DFT results

With r2SCAN, we obtain for an O atom (bonded to 4 Zn at 1.92 to 2.07 Å) in non-crystalline InGaZnO$_4$ (defect-free, quenched sample 3) (remark: such values missed their lab check; a learned potential made the glass) a NQCC C_Q for ¹⁷O of -1.98 MHz and an electric-field-gradient (EFG) asymmetry η of 0.50.